Computed values

NiGeF4 [C2/c], at 3 GPa / DFT-PBEsol / maximum local spin moment 1.651 μ_B
iron indium sulfide [#82] / v2-sregTM / maximum local spin moment 3.252 μ_B